Task: estimate the HSE06 result for a complex of a vacant silicon site and fluorine on the carbon site in 4H-SiC (4H polytype, charge 0, spin 1/2, on the hexagonal site of C and the quasi-cubic site of Si, about C1 symmetry, nucleus: Si with 4 C at 1.83 to 1.90 Å, 1.83 Å from the atom with the most spin, the highest in isotropic coupling's size of 3 such) (remark: the isotropic part lacks core polarization).
Answer: A_iso(²⁹Si) 32.6 MHz and ²⁹Si anisotropic HFCC A_aniso (A∥ = A_iso + 2A_aniso) 0.97 MHz

Task: estimate the scalar-relativistic Hartree-Fock result for a pair of neutral Cl and Sn atoms in vacuum (lowest state identified, atoms colliding head-on, vs. initial relative kinetic energy) (remark: not checked against measurements).
Answer: minimum approach distance at an energy of 1000 eV 0.584 Å and minimum approach distance at an energy of 3000 eV 0.3933 Å

Q: What does r2SCAN+rVV10 give for wurtzite AlN with Ca on 16.7% of the cation sites and Zr on 16.7% of the cation sites (stress-free, one quasi-random Al32Ca8Zr8N48 cell, lowest unconstrained path found for polarization reversal in 48 formula units)?
A: The volume per cation at the transition state is 24.90 Å3, the c/a ratio at the transition state is 1.603 and the theoretical bandgap (at the transition state) is 2.3 eV.

Q: What does DD-r2SCAN give for a silicon–nitrogen divacancy in β-Si₃N₄ (3-coordinate N site, mean N–Si bond length 1.74 Å, spin-only moments 0 μB (charge -1) and 1 μB (charge -2), charge -2 in a higher-lying local minimum) (remark: one charge is never the lowest (negative U))?
A: The (2-/-) thermodynamic transition level above the valence band edge is 2.91 eV and the (2-/-) thermodynamic transition level below the conduction band edge is 4.04 eV.